DFT results

MgPb2ZnS4 in I-4; HSE06 hybrid DFT; theoretical energy band gap: 1.8 eV
NiCu2 in P-3m1; DFT-LDA (remark: doubtful: it includes the strain energy of another functional's geometry); formation energy per atom: 0.0 eV atom⁻¹
Ga3BP4 in I-42m, atomic ordering with Fmm2 symmetry; r2SCAN meta-GGA; D_calc: 4.020 g/cm^3; avg. NN distance r_NN: 2.148 Å; lattice constant a: 5.226 Å; c: 20.81 Å
Sr2HfAsO6 in P21/c; MACE-MPA-0 (machine-learned potential); formation energy per atom: -2.8 eV atom⁻¹
TaTi3C2Si2 in Pmm2; MACE-MPA-0 (machine-learned potential); lowest zone-centre optic mode frequency (negative when imaginary): 81.25 cm-1
Mn3FeNi2 in P4/mmm; OFR2; near-Fermi-level density of states (DOS, window half-width ≈ 0.2 eV): 0.693 states/eV per atom; spin polarization ratio near the Fermi energy: 9.57 %; highest spin moment of any atom: 3.577 μB
TiTaRh5Pt in Pmm2; PET-OMat-S (machine-learned potential); formation energy per atom: -0.7 eV atom⁻¹
YPt2B2C in I4/mmm; DFT (PBEsol); incompressibility: 222 GPa
TaIrCo4 in F-43m, under biaxial strain of -1.5% in the (001) plane; DFT-LDA (remark: doubtful); magnetocrystalline anisotropy energy E_MCA (positive favors an easy axis): -0.004 meV per atom; K_MCA (> 0 for an easy axis): -0.060 MJ/m³; orbital magnetic moment of the most magnetic element: 0.036 μB; strain energy E_s: 7.929 meV per atom; avg. in-plane stress (+ = tension): -7.828 GPa
AuZnAs in P-42m; MACE-MPA-0 (machine-learned potential); incompressibility: 83 GPa
RuI3 in P63/mcm, +1.5% [0001]/[1-100] shear strain; r2SCAN+D3(BJ); avg. NN distance r_NN: 2.685 Å; shortest bond length from Ru to its first coordination sphere: 2.685 Å; longest center-to-vertex distance in the Ru coordination polyhedron: 2.687 Å
perovskite-type CeRh3B; r2SCAN meta-GGA (remark: doubtful: the average over energy may be far from the value at the Fermi level itself, and can even change the other way); near-Fermi-level density of states (DOS, window half-width ≈ 0.2 eV): 2.672 states/eV per atom